LiBr (lithium bromide), (112̄0)-oriented film, ~8 Å thick, outermost Br replaced by Cl
functional: PBEsol+D3(BJ)
conduction band minimum below the vacuum level: 1.93 eV